- alpha-chromia: BLYP (remark: doubtful) hole mass (harmonic mean over directions) 3.191 m_e
- cubic Ag3Pt [Pm-3m]: DFT-PBE (remark: without LO-TO splitting) highest zone-center phonon frequency 172 cm-1
- hexagonal WNbSe4 [P-6m2], +2.4% biaxial strain in the (0001) plane: PBE+D3(BJ) strain normal to the (0001) plane -0.809 %
- defect chalcopyrite cadmium indium telluride [I-4], +1.6% uniaxial strain along [001], other dimensions held: DFT-PBEsol (remark: doubtful) mean electronic relative permittivity 10.28, long-wavelength refractive index (mean over directions) 3.206
- AlFe2O4 spinel [Fd-3m], -0.75% biaxial strain in the (111) plane: DFT-PBEsol volume 10 Å³/atom
- orthorhombic ordered Sc0.75In0.25N [Pmmm]: rev-vdW-DF2 volume 12 Å³/atom
- rhombohedral ordered Na0.6Li0.4F [R-3m], +1.5% uniaxial strain along [0001]: DFT-PBE calculated smallest direct gap 6.882 eV
- rhombohedral Cd2AsCl [R3m], at 2 GPa: AM05 calculated band gap 0.0 eV
- hexagonal ordered Sn0.5Ge0.5 [P63mc]: DFT-PBE elastic constant C44 23.76 GPa, Poisson's ratio (Hill average) 0.234, Vickers hardness (empirical estimate) 4.395 GPa, longitudinal speed of sound in a polycrystal 3.988 km/s, transverse speed of sound in a polycrystal 2.350 km/s, elastic Debye temperature 249.1 K
- tetragonal TlInSe2 [I4/mcm]: DFT (LDA) calculated band gap 0.0 eV; vs measured: band gap 1.22 eV (single crystal, 300 K, indirect)
- monoclinic Nb3Ta2ZrN6 [C2/m], at 4 GPa: DFT-PBEsol calculated band gap 0.0 eV
- orthorhombic Sn2NiAg5 [Pmm2], +0.8% uniaxial strain along [001]: DFT (LDA) lattice constant a 4.574 Å, lattice constant b 5.666 Å, lattice constant c 5.144 Å, density 10.41 g/cm³, mean distance to the nearest neighbour 2.761 Å, shortest distance from Sn to its first shell of neighbours 2.683 Å